Computed values

ωB97M-V/SMD//B3LYP-D4 predicts that the transition state for hydrolytic cleavage of the Ge-Si bond of the GeH(SiH3)(OH)-SiH3 cluster of SiGe under acid attack by H3O⁺ in water (3 further explicit waters, etchant at 1 mol/L, direct path with no adduct; at this point: Ge-O forms, Ge-Si breaks and H transfer) (remark: a structure keeps a stray imaginary mode) has a Ge-Si Wiberg bond order (bond to the leaving group) of 0.14, an intrinsic atomic orbital charge on the central Ge of 0.94 e, an intrinsic atomic orbital charge on the leaving Si of -0.14 e and a Ge-O Wiberg bond order (forming bond) of 0.62.

ωB97M-V/SMD//B3LYP-D4 predicts that the first transition structure for H3O⁺-assisted scission of the Ge-Si bond of GeH(OH)2-SiH3, a molecular model of SiGe, by HF in water (3 further explicit waters, etchant at 1 mol/L, its parts already together, associative path; at this point: Ge-F forms and 2 H transfers) has a Ge-Si Wiberg bond order (bond to the leaving group) of 0.94, an intrinsic atomic orbital charge on the central Ge of 0.99 e, an intrinsic atomic orbital charge on the leaving Si of 0.45 e and a Ge-F Wiberg bond order (forming bond) of 0.23.

ωB97M-V/SMD//B3LYP-D4 predicts that the hydrolysis TS of the Ge-Si bond in the SiGe cluster model Ge(SiH3)(OH)2-SiH3, solvated in water (1 further explicit water, in pure water, direct path with no adduct; at this point: Ge-O forms, Ge-Si breaks and H transfer) has a Ge-Si Wiberg bond order (bond to the leaving group) of 0.19, an intrinsic atomic orbital charge on the central Ge of 1.26 e, an intrinsic atomic orbital charge on the leaving Si of -0.24 e and a Ge-O Wiberg bond order (forming bond) of 0.50.